Simulation summary

Q: What does rev-vdW-DF2//r²SCAN+rVV10 give for initially bare Cu(110), after adsorbing 8.4 O per nm² (0.72 nm² cell) (remark: a rebuilt layer, which a real surface needn't reach; r2SCAN+rVV10 missed its lab check on level shifts)?
A: The surface work function is 5.01 eV and the work function change relative to the unmodified surface is 0.29 eV.

Q: What does rev-vdW-DF2 give for layer of H adatoms on the (10-11) surface of Ru (0.93 nm² cell)?
A: The work function at an adsorbate density of 9.7 nm⁻² is 5.19 eV, the adsorbate Bader charge, averaged over the adlayer, at 9.7 adsorbates/nm² is -0.23 e, the work function at an adsorbate density of 11.9 nm⁻² is 5.17 eV, the adsorbate Bader charge, averaged over the adlayer, at 11.9 adsorbates/nm² is -0.22 e, the work function at an adsorbate density of 15.1 nm⁻² is 5.09 eV and the adsorbate Bader charge, averaged over the adlayer, at 15.1 adsorbates/nm² is -0.21 e.

Task: estimate the r²SCAN+rVV10 result for pseudomorphic Zr on bare TaC(100) (1 monolayer).
Answer: surface work function 3.94 eV, d_min(first layer–C_sub) 2.21 Å, Bader charge q per atom, first atomic layer 0.55 e, size of the outermost atomic layer's Hirshfeld spin moment, per atom 0.74 μ_B and surface d-band center vs. EF, top layer 1.49 eV

Task: estimate the rev-vdW-DF2 result for adsorbed HCOO on the (110) surface of molybdenum (1.12 nm² cell) (remark: at best metastable in rev-vdW-DF2; a forced packing, past saturation).
Answer: work function at an adsorbate density of 12.5 nm⁻² 6.24 eV and adsorbate Bader charge, averaged over the adlayer, at 12.5 adsorbates/nm² -0.72 e

Q: What does r²SCAN+rVV10 give for free-standing graphene with a divacancy whose 4 rim atoms are replaced by N (in a periodic sheet of 70 atoms)?
A: The work function is 4.51 eV.

Task: estimate the rev-vdW-DF2 result for CN adsorbed on Al-terminated θ-CuAl2(001) (1.46 nm² cell) (remark: the surface itself rearranges; may be far too high, as forms that rebuild the surface were set aside).
Answer: work function at an adsorbate density of 9.6 nm⁻² 6.62 eV

Q: What does r²SCAN give for a free-standing 1.26 nm thick (100) film of NiSi2 (space group Fm-3m) (9 atomic layers, both faces Si-terminated) (remark: this method missed its lab check on elements' work functions)?
A: The Φ is 4.83 eV.

Task: estimate the RPBE//r²SCAN+rVV10 result for Ir(100) + 3.4 H/nm² (adsorbed on the bare surface) (1.18 nm² cell) (remark: r2SCAN+rVV10 missed its lab check on level shifts).
Answer: surface work function 5.36 eV and work function change relative to the unmodified surface -0.04 eV

Task: estimate the rev-vdW-DF2 result for the Si-terminated RhSi(011) surface (MnP type, axes b < a < c) with adsorbed F atoms (1.58 nm² cell) (remark: the surface itself rearranges; lies above a mixture of thinner and denser layers in rev-vdW-DF2; may be far too high, as forms that rebuild the surface were set aside).
Answer: work function at an adsorbate density of 10.1 nm⁻² 6.81 eV and adsorbate Bader charge, averaged over the adlayer, at 10.1 adsorbates/nm² -0.84 e

Task: estimate the r²SCAN+rVV10 result for V on Cu(111) in pseudomorphic registry (1 monolayer).
Answer: surface work function 5.78 eV, d_min(first layer–Cu_sub) 2.64 Å, Bader charge q per atom, first atomic layer 0.22 e, size of the outermost atomic layer's Hirshfeld spin moment, per atom 0.00 μ_B and surface d-band center vs. EF, top layer 0.56 eV

Q: What does PBEsol on rescaled r²SCAN geometries give for an isolated [2-1-10] nanowire with a diameter of 0.44 nm, made of Os (space group No. 194) (3 atoms per repeat) (remark: this method missed its lab check on elements' work functions)?
A: The Φ is 4.77 eV.

Q: What does r²SCAN+rVV10 give for Co on Ni(111) in pseudomorphic registry (2 monolayers) (remark: the program warned about an electronic state)?
A: The surface work function is 5.15 eV, the d_min(first layer–Ni_sub) is 2.47 Å, the Bader charge q per atom, first atomic layer is 0.07 e, the size of the outermost atomic layer's Hirshfeld spin moment, per atom is 1.79 μ_B and the surface d-band center vs. EF, top layer is -1.74 eV.